{"formula": "monoclinic WTi3Mo2C6", "sg": "C2/m, #12", "case": "neutral C vacancy (V(C)) (next to 1 Mo, 3 Ti and 2 W), periodic cell with 36 atoms", "xc": "PBEsol", "near-Fermi-level density of states (DOS, window half-width ≈ 0.4 eV) [states/eV per atom]": 0.367}
{"formula": "monoclinic Cu2GaAlS2Se2", "sg": "C2, #5", "case": "Cl incorporated on the S sublattice (Cl(S)), 12.5% Cl doping", "xc": "DD-RSH-CAM", "calculated widest gap in the density of states around EF [eV]": 1.216, "calculated HOMO-LUMO energy gap ΔEHL [eV]": 0.875, "net spin magnetisation per cell [μ_B]": 1, "maximum local spin moment [μ_B]": 0.267}